Computed values

We ran PBEsol on SnMgCs2 [No. 63] and found that its Hill-averaged shear modulus GH is 5.39 GPa, its Young's modulus (Voigt–Reuss–Hill average) is 13.98 GPa, its Γ-point frequency of the computational cell's topmost phonon branch is 296.4 cm-1, its ν_VRH is 0.298, its longitudinal wave velocity of the polycrystalline aggregate is 2.239 km/s and its aggregate shear-wave velocity VS is 1.202 km/s.